formula & symmetry & theory & remark & calculated smallest valence-to-conduction band separation at the same k-point [eV] & calculated band gap with SOC [eV] & calculated direct gap Eg,dir with spin-orbit coupling included [eV] \\
\hline
HoI2Cl & C2/m & DFT-HSE06 & 4f levels left out & 3.95 & 3.68 & 3.80 \\